First-principles data

## Ca3Pd4Si4 (space group Immm, #71), (0 0 1) slab
the study of adsorption in the RPA (on RPBE's orbitals and structures) results
energy of CO on one atom less that at its best other site, in the RPA: 0.63 eV

## NbIr5 (space group Cmmm), (131) surface
the study of adsorption in the RPA (on RPBE's orbitals and structures) results
energy of CO on one atom less that at its best other site, in the RPA: -0.44 eV

## Pd3Pt4Zn (space group C2/m), (100) surface
the study of adsorption in the RPA (on RPBE's orbitals and structures) results
energy of CO on one atom less that at its best other site, in the RPA: 0.22 eV

## RhCu2 (space group P-3m1, #164), (0001) slab
the study of adsorption in the RPA (on RPBE's orbitals and structures) results
energy of CO on one atom less that at its best other site, in the RPA: -0.05 eV
energy of H on one atom less that at its best other site, in the RPA: 0.66 eV